La6FeCu2 (space group P21/c) by r2SCAN => resistivity × MFP, worst axis 33.1 ×10⁻¹⁶ Ω m²
FePt2 (space group I4/mmm) by r2SCAN => Im ε_inter at ħω = 0.5 eV 36, Im ε_inter at ħω = 0.75 eV 36, Im ε_inter at ħω = 1 eV 37, Im ε_inter at ħω = 1.25 eV 35, Im ε_inter at ħω = 1.5 eV 36, Im ε_inter at ħω = 2 eV 27
SrGa2Sb2O7 (space group R32) by r2SCAN => conduction-band effective mass parallel to the ab plane 0.63 m_0
K2AgRhCl6 (space group P-3m1) by r²SCAN+rVV10 => 3p orbital population per K atom (occupied states) 6.0, centre of gravity of the occupied K 3p states with respect to the top of the valence band -12.87 eV, 4d orbital population per Ag atom (occupied states) 9.9, centre of gravity of the occupied Ag 4d states with respect to the top of the valence band -1.87 eV, 4d orbital population per Rh atom (occupied states) 7.6, centre of gravity of the occupied Rh 4d states with respect to the top of the valence band -2.38 eV
MnPd8Te2 (space group C2/m) by r2SCAN => 3d orbital population per Mn atom (occupied states) 5.4, barycentre of the filled part of the Mn 3d band referenced to the Fermi energy -3.02 eV, 4d orbital population per Pd atom (occupied states) 9.4, barycentre of the filled part of the Pd 4d band referenced to the Fermi energy -2.72 eV, 5s orbital population per Te atom (occupied states) 1.7, barycentre of the filled part of the Te 5s band referenced to the Fermi energy -12.37 eV
TlCaGaO4 (space group Cmcm) by r2SCAN => atomic volume 14 A^3/atom
Tb2Mg3Ni2 (space group Cmmm) by r2SCAN => 5d orbital population per Tb atom (occupied states) 2.5, barycentre of the filled part of the Tb 5d band referenced to the Fermi energy -2.09 eV, 3d orbital population per Ni atom (occupied states) 8.9, barycentre of the filled part of the Ni 3d band referenced to the Fermi energy -1.93 eV
BaGa2UCl8 (space group Pmmm) by r²SCAN+rVV10 => average net Bader charge per Ba atom 1.62 e, average net Bader charge per Ga atom 0.79 e, average net Bader charge per U atom 2.42 e, average net Bader charge per Cl atom -0.70 e
CaBiAuSe3 (space group P21/m) by r²SCAN+rVV10 => C46 -4.4 GPa
Ca2BiF (space group P4/nmm) by r²SCAN shifted to the HSE06 gap => calculated absorption onset relative to the band gap 0.57 eV, photon energy at which the direct absorption coefficient reaches 10 μm⁻¹ 2.67 eV, α_dir(589 nm) 3.7 per μm, theoretical maximum power conversion efficiency of a 0.5 μm thick solar cell from direct absorption 15.5 %
Ca2Rh5B4 (space group Fmmm) by r2SCAN => principal EFG component Vzz at the Ca site -2.89 ×10²¹ V/m², asymmetry parameter of the electric field gradient at Ca 0.95, absolute value of eQV_zz/h at the calcium nucleus 2.85 MHz, highest pure quadrupole resonance frequency of calcium 0.553 MHz, principal EFG component Vzz at the B site 0.76 ×10²¹ V/m², asymmetry parameter of the electric field gradient at B 0.66
Sr2Cu5Al5 (space group Amm2) by r2SCAN => atomic volume 18 A^3/atom